Computed values

OH-terminated amorphous SiO2 (4.1 OH nm⁻²), (cyclopentadienyl)tris(dimethylamido)hafnium adsorbed on a full inhibitor layer of trimethoxy(phenyl)silane (bound by SiPh(OMe)3 + H* → SiC8H11O2* + CH4O; 2.1 per nm²), 1.45 nm² cell, gas at 10 Pa
functional: transition-state theory on ωB97M-V//r2SCAN+rVV10
remark: not checked against measurements; one patch of a glass that a learned potential made; the slab has a lower form; with estimated vibrations
log10 of the equilibrium fractional coverage by the intact molecule, ignoring reactions (250 °C): -7.7